Calculated properties

| Formula | Symmetry | Case | Theory | Remark | Result |
|---|---|---|---|---|---|
| layered hexagonal ZnO co-doped with 4.17 cat% Na and 4.17 cat% Ga, held flat | - | 0 GPa, Zn44Na2Ga2O48 quasirandom supercell, single configuration | r²SCAN+rVV10 | not checked against measurements | energy relative to the wurtzite-type (B4) structure 94.7 meV per formula unit |
| Cl/Ru(10-10) with 2.2 Cl atoms nm⁻² adsorbed on the originally clean surface | - | surface area of 0.92 nm² per cell | r²SCAN+rVV10 | its electronic state is in doubt; r2SCAN+rVV10's magnetism here may be an artefact | initial-state mean Bader charge of the surface ruthenium atoms that go on to bond 1 added Cl -0.04 e; average Bader charge on surface Ru atoms with 1 added Cl, after surface modification 0.13 e; d_bb(Ru–Ru), mean over intact back bonds, before modification, surface Ru bonded to 1 added Cl 2.627 Å; average backbond length to Ru after the modification for surface Ru bound to 1 of the added Cl (intact backbonds only) 2.648 Å |
| chlorine-passivated Si(111) surface with one Cl per outermost Si atom | - | F atom (in CF2; bonded to C; one of 2 alike) of reacted CF2 (turned into CClF2 (with Cl from the slab, on Si)), coverage 0.87 × 10¹⁴ cm⁻² | PBEsol ΔSCF on r²SCAN+rVV10 geometries | other products may be lower | F 1s BE (vs. E_vac of the adsorbate-free surface, one-point calibration to experiment) 691.97 eV |
| heavily doped InGaZnO4 (R3m) in which 1.4×10²¹ yttrium atoms per cm³ replace 11.1% of the zinc atoms | - | crystalline, separate Ga and Zn layers, periodic dopants (q = 0), undoped r2SCAN cell, w/o SOC | r²SCAN | the same calculation in HSE06 missed its lab check | calculated doped-minus-undoped band gap difference using the host-like band edges 0.185 eV |
| otherwise bare β2(2×4)-reconstructed GaAs(001) surface | - | reaction Ga(C2H5)2* → GaC2H5* + H* + C2H4(g) (β-hydride elimination; the group's β H atom goes to a surface As atom that is two bonds from its site) at a threefold atom at the trench's edge and the dimer atom that it bears (Ga-H and As-Ga(C2H5)2), A = 2.55 nm² per surface cell | rev-vdW-DF2//r²SCAN+rVV10 | not checked against measurements | ΔE_des of the gaseous product 0.38 eV |
| NbAs | I41md | free-standing 0.69 nm thick (100) film, 4 atomic layers, with 2.4 N atoms/nm² adsorbed in an ordered layer on the top face | RPBE on rescaled r²SCAN geometries | not checked against measurements | surface binding energy per adsorbed N atom with respect to ½ N2 (negative if favourable, not ZPE-corrected) -2.40 eV |
| amorphous In-Ga-Zn oxide (In:Ga:Zn = 1:1:2) | - | Ga atom (bonded to 5 O; to 4 O without the defect; 2.54 Å from the defect) at interstitial H (charge -1; as a hydroxyl; nearest metals Zn at 2.5 Å, Ga at 2.5 Å, Zn at 2.6 Å, Ga at 2.7 Å and Zn at 2.8 Å) | HSE06 on r²SCAN geometries | such values missed their lab check; a learned potential made the glass; metals trap two of the electrons, and in HSE06 such forms are almost never as stable as charge +1; includes a lasting rearrangement of the glass | ⁷¹Ga quadrupolar coupling constant C_Q 9.4 MHz |
| a free-standing (010) film of 6 cation layers cut from polar orthorhombic (Pca21) Hf0.5Zr0.5O2 | - | polar axis c, Hf and Zr in alternate planes, with 2 H2O taken up on each face per 27 Å² cell | LDA on r²SCAN+rVV10 geometries | not checked against measurements | energy above the monoclinic bulk (space group P21/c), with H2O referenced to the free molecule at 0 K -88.3 meV per cation |
| bare Ir(111) surface | - | ordered monolayer of the phosphonic acid C12H11O3P (R-PO(OH)2 → RPO3H* + ½ H2, R = biphenyl-4-yl), 5.24 molecules/nm², 2 per cell | rev-vdW-DF2 | not checked against measurements; a thicker slab probably binds a little more strongly | reaction energy per molecule relative to the uncoated surface and gas-phase molecules (negative = favorable) -1.76 eV; SAM formation energy per area vs the unfunctionalized surface and gas-phase precursor (favorable when negative) -9.2 eV/nm² |
| Zn4SeS3 | P-43m | Zr on Zn's site, an ordered alloy, with the pure elements as reservoirs | r²SCAN with HSE06 band edges | not checked against measurements | formation energy for E_F in the middle of the band gap -0.07 eV; most stable charge state with the Fermi level at midgap 2 e |
| amorphous phase of In-Ga-Zn-O with 3:2:1 cation stoichiometry | - | In atom (with a share of the trapped electrons; neighbours O at 2.25, 2.30, 2.31, 2.34 and 2.44 Å; nearest metal In at 3.09 Å; 3.0 Å from the defect) at interstitial H (charge -1; as a hydroxyl; nearest metals Ga at 2.5 Å, In at 2.7 Å, In at 2.9 Å, In at 2.9 Å and In at 3.0 Å) | LAK on r²SCAN geometries | such values missed their lab check, which had only other elements; a learned potential made the glass; it may ionize in a larger cell; metals trap two of the electrons, and in HSE06 such forms are almost never as stable as charge +1; includes a lasting rearrangement of the glass | C_Q(¹¹⁵In) -210 MHz; η (EFG) 0.73 |
| a-InGaZnO4 functionalized with OH at 6.9 groups/nm² | - | surface Ga atom (bonded to 4 O, and to O of the adsorbate; 2.3 Å below the adsorbate-free surface's top heavy atom) beside the adsorbed product of the step O-GaEt2* + H2O → O-GaEt(OH)* + C2H6 (earlier: GaEt3 binds at O-H and loses Et as C2H6), coverage 0.86 × 10¹⁴ cm⁻² | r²SCAN ΔSCF on r²SCAN+rVV10 geometries | its lab check passed, but had no case like this; one small patch, and a learned potential made the glass; the surface is metastable, as it has a lower form; its calibration, in a metal, may not carry over; the product may have lower forms | Ga 2p3/2 BE (vs. E_vac of the adsorbate-free surface, one-point calibration to experiment) 1121.94 eV |
| intermediate species in the vapor-phase ligand exchange of Ta(CH3)3Cl2 with Zn(C2H5)2 producing Ta(C2H5)(CH3)2Cl2 and Zn(C2H5)(CH3) | - | spin singlet, new bonds made and old ones not yet broken, off-path | PW6B95-D3(BJ)//ωB97X-D3(BJ) | not checked against measurements | ΔH(298 K) relative to separated reactants 8.0 kJ/mol |
| decomposition of Si3H8* to SiH3SiH2* + SiH3* on Cp-covered Co/Si-terminated CoSi(100) at 1.9 Cp/nm² | - | in-plane cell area 1.56 nm² | harmonic transition-state theory on rev-vdW-DF2 | this method missed its lab check on clean surfaces' barriers | log10 of the reverse reaction rate per site in s⁻¹ at unit coverages and 300 °C 2.6; log10(reaction probability per collision from the gas) at 300 °C, site blocking by the layer ignored 0.0 |
| gaseous ZrCl3(NSi2H6) | - | name: trichloro(disilylamido)zirconium | CCSD(T)//ωB97X-D3(BJ) | not checked against measurements | vertical ionization potential 10.43 eV; adiabatic IE 9.63 eV; E(neutral) − E(anion) with both at the neutral equilibrium geometry 0.63 eV; adiabatic EA 1.34 eV; E(neutral) − E(anion) at the anion's equilibrium geometry 2.00 eV |
| zinc-blende gallium monophosphide | - | Rh_Ga center, overall spin moment 1 μB when the defect charge is +1, 0 μB when it is 0 | r²SCAN | the spin is unsure; a lower electronic state was found; the carrier changes its orbital on the way; such barriers missed their lab check, and real ones can be far lower | Marcus barrier for hole capture in charge state 0 0.03 eV |
| SiO2 (amorphous, surface OH: 4.1 nm⁻²) | - | band of the rock of CH3 bonded to N (the lower in wavenumber of 2 such; one mode per cell) at the reacting site after the step (O)2Hf(NEtMe)2* + H2O → (O)2Hf(NEtMe)(OH)* + HNEtMe (earlier: Hf(NEtMe)4 binds at O-H and loses NEtMe as HNEtMe, then the grafted group loses NEtMe as HNEtMe to another O-H), in-plane cell area of 1.5 nm² | r²SCAN+rVV10 | not checked against measurements; one small patch, and a learned potential made the glass; the product may have lower forms | surface-normal component of the infrared intensity per cell 0.1 km/mol |
| (CH3)3CNH2(ads) → (CH3)3CNH(ads) + H(ads) on Mo(110) at a PhEt precoverage of 1.7 nm⁻² | - | 1.75 nm² cell, PhEt: ethylbenzene | rev-vdW-DF2 | the barrier may be too high, as the path starts above the reactants' lowest state; the layer rearranges into a higher form than its reference, and a lower one may exist; the search may have missed a lower arrangement of the layer | N–H distance in the transition state, breaking bond 1.32 Å; transition-state imaginary-mode wavenumber with immobile slab atoms, sign dropped 1281 1/cm; net Bader charge of the adsorbate at the transition state -0.39 e; ZPE(TS) − ZPE(reactant state) -0.20 eV |
| amorphous ternary oxide containing gallium and zinc in a mole ratio of 5 to 1 | - | O atom (neighbours Ga at 1.86 Å (which has 4 O), Ga at 1.91 Å (4 O), Ga at 2.06 Å (5 O); 1.6 Å from the defect) at an O vacancy (charge +2; the missing O was bonded to 2 Ga and 1 Zn; nearest metals Ga at 2.0 Å, Ga at 2.1 Å, Zn at 2.5 Å, Ga at 3.6 Å and Zn at 3.7 Å) | LAK ΔSCF on r²SCAN geometries | not checked against measurements; a learned potential made the glass; without the cell's charged background, about 0.2 eV higher per unit of positive charge | core-electron binding energy shift ΔCEBE of O 1s from the O mean in the defect-free film 0.78 eV |
| Si3H8* ⟶ SiH3SiH2* + SiH3* on Ni/Si-terminated NiSi(111) with a CO areal density of 8.6 per nm² | - | in-plane cell area 1.16 nm² | RPBE//rev-vdW-DF2 | not checked against measurements; the surface itself rearranges; the layer rearranges into a higher form than its reference, and a lower one may exist | ΔE_r (each adsorbed species calculated separately) 0.83 eV |
| wurtzite AlN | P63mc | B on Al's site next to Mg on Al's site, charge 0, spin 1/2, about Cs symmetry, nucleus: Al with 4 N at 1.84 to 1.89 Å, 1.89 Å from the atom with the most spin, mean of 2 alike | DD-PBE0 on HSE06 geometries | - | ²⁷Al nuclear quadrupole coupling constant (NQCC) 4.83 MHz; atomic spin population (Voronoi partitioning) 0.000 electrons |
| clean m-HfO2(-111) | - | C atom (in C12H10Co2O6; bonded to 3 C and Co) of reacted dicobalt hexacarbonyl tert-butylacetylene (rearranged), coverage 0.76 × 10¹⁴ cm⁻² | r²SCAN on r²SCAN+rVV10 geometries | other products may be lower; less sure, as electrons probably drifted into a level that the hole pulls down | Bader atomic charge q(C) in the core-hole final state, hole charge counted -1.16 e; Bader electrons gained by the adsorbate upon core-hole creation (overestimates the charge transfer) 0.18 |
| gas-phase protolysis Co(tmeda)Cl2 + H2O2 → Co(tmeda)(OOH)Cl + HCl | - | tmeda: tetramethylethylenediamine | PW6B95-D3(BJ)//ωB97X-D3(BJ) | the same calculation in ωB97M-V missed its lab check on transition metals' reaction enthalpies | heat of reaction ΔH at 298 K 69.9 kJ/mol |
| wurtzite zinc monoxide | - | Cu_Zn–V_Zn center, overall spin moment 3 μB when the defect charge is 0, 2 μB when it is -1 | r²SCAN | such energies were too low in their lab check | classical (Franck-Condon) emission energy for radiative electron capture at charge 0 0.78 eV; vertical valence-band-to-defect transition energy, initial charge 0 0.48 eV |